Computed values

GGA-PBE predicts that intermetallic UMgCoIr5 (P4/mmm, no. 123) has a net magnetic moment μ of 0.21 Bohr magnetons per atom.

r²SCAN predicts that copper indium diselenide (CuInSe2) (P41212, no. 92) has a net magnetic moment μ of 0.00 Bohr magnetons per atom.

r²SCAN predicts that the scandium nickel boride ScNi3B (Pm-3m, no. 221) has a net magnetic moment μ of 0.00 Bohr magnetons per atom.

r2SCAN+rVV10 predicts that BaSr3SbI5 (P2/m) has a net magnetic moment μ of 0.00 Bohr magnetons per atom.